Computed values

At the LDA level, InAlGa2O6 (R3) shows a mixing energy relative to InGa3O6 and InAl3O6 in the R3 structure of 2.458 meV atom⁻¹.